Calculated properties

r²SCAN gives the (101) surface of SrPrCuSe3 (Pnma) (remark: 4f levels left out) an E_vac − E_VBM of 4.90 eV.
HSE06 gives MnMo₂Se₄ (C2/m, No. 12) a calculated bandgap energy of 1.07 eV.
HSE06 predicts that chalcopyrite silver aluminum sulfide (I4̄2d, No. 122) has a formation energy from the elements of -0.91 eV per atom.
r²SCAN gives Cu₈Ga₇OsO₁₆ (P1, No. 1) a mean atomic volume of 11.6 Å³ per atom.